Simulation summary

* monoclinic hafnium zirconium titanium nitride (Hf3Zr2TiN6) (C2/m, No. 12), (100) facet, slab thickness = 4.7 Å: DFT (PBEsol) mean nearest-neighbor separation 2.145 Å, z_max − z_min of the slab's atomic positions 3.070 Å, smallest interatomic separation 2.097 Å
* monoclinic hafnium molybdenum arsenide (HfMoAs4) (Cm, No. 8), (010) facet, slab thickness = 10.1 Å: DFT (PBEsol) mean nearest-neighbor separation 2.551 Å, z_max − z_min of the slab's atomic positions 8.626 Å, smallest interatomic separation 2.447 Å